[LAK on r2SCAN geometries] amorphous InGaZnO4 of low density (4.75 g/cm³), O atom (bonded to 2 Ga and 1 Zn at 1.87 to 2.03 Å), defect-free, quenched sample 5 (remark: such values missed their lab check; a learned potential made the glass; the sign means little, as η is near 1): ¹⁷O quadrupole coupling C_Q (eQV_zz/h) = 4.90 MHz